Simulation summary

Task: estimate the r2SCAN result for the neutral Vac_C defect in Si11C (space group P-4m2, No. 115) (Si-rich environment, 48 atoms per supercell).
Answer: defect formation energy 2.37 eV

Task: estimate the MACE-MPA-0 (machine-learned potential) result for the neutral Vac_Se defect (site 1 of 2) in Zn2SSe (space group Pmc2_1, No. 26) (relative to the pure elements, supercell of 32 atoms).
Answer: defect formation energy 3.36 eV

Q: What does HSE06 give for a neutral N vacancy (site 4 of 4) in Ti4Nb3N7 (space group C2/m) (42-atom cell, from the pure elements) (remark: doubtful: it includes the strain energy of another functional's geometry)?
A: The defect formation energy is 2.23 eV.

Task: estimate the HSE06 result for the neutral C_N defect (site 1 of 2) in Al2Zr8C3N3 (space group P-3m1, No. 164) (relative to the pure elements, supercell of 48 atoms) (remark: doubtful: it includes the strain energy of another functional's geometry).
Answer: defect formation energy 1.29 eV

Q: What does r2SCAN give for the neutral Vac_Al defect in indium gallium aluminum phosphide (InGa2AlP4) (space group Pmm2, No. 25) (relative to the pure elements, supercell of 32 atoms) (remark: doubtful)?
A: The defect formation energy is 5.22 eV.

Task: estimate the r2SCAN result for the neutral Vac_As defect in Al3GaP3As (space group Pm, No. 6) (relative to the pure elements, supercell of 32 atoms).
Answer: defect formation energy 4.06 eV

Q: What does LDA give for a neutral S-on-Se antisite (next to 3 Cd and 1 Pb) in Pb3Cd3S4Se2 (space group Cm) (36-atom cell, from the pure elements)?
A: The defect formation energy is -0.30 eV.

Q: What does r2SCAN give for the neutral Vac_Ni defect (site 4 of 5) in Mn3FeNi12 intermetallic (space group Cmmm, No. 65) (relative to the pure elements, supercell of 32 atoms)?
A: The defect formation energy is 2.13 eV.

Q: What does LDA give for a neutral Ga-on-In antisite (site 4 of 7) in In7GaP7Sb (space group Cm) (32-atom cell, from the pure elements) (remark: doubtful: it includes the strain energy of another functional's geometry)?
A: The defect formation energy is -0.28 eV.

Q: What does r2SCAN give for a neutral Ir vacancy in Mg2NbIr (space group F-43m) (64-atom cell, from the pure elements)?
A: The defect formation energy is 5.74 eV.

Task: estimate the PBEsol result for a neutral Xe interstitial in CaScSb (space group P4/nmm) (24-atom cell, from the pure elements).
Answer: defect formation energy 4.85 eV

Q: What does r2SCAN give for the neutral Vac_Ti defect (site 2 of 4) in Ti9NbZn2 intermetallic (space group P4/mmm, No. 123) (relative to the pure elements, supercell of 24 atoms)?
A: The defect formation energy is 2.18 eV.